Computed values

Crystal  Space group  System  Functional  Remark  Result
Sc₂RuPt  P4/mmm, No. 123  +3% biaxial strain parallel to (100)  HSE  doubtful  density of states within about 0.2 eV of the Fermi level 0.183 states/eV per atom; mean Fermi velocity 6.647 10⁵ m/s
InCuSb₂  Cmmm, No. 65  -  PET-OMAD-S (machine-learned potential)  -  lowest optical phonon at the zone centre (negative if imaginary) 45.72 cm⁻¹
MnMo₂Al₃  Cmmm, No. 65  -  r²SCAN  not the ground state  net moment 0.0 μB per atom
HfPdNiGa  F-43m  -  HSE  doubtful: it includes the strain energy of another functional's geometry  energy of formation -0.7 eV per atom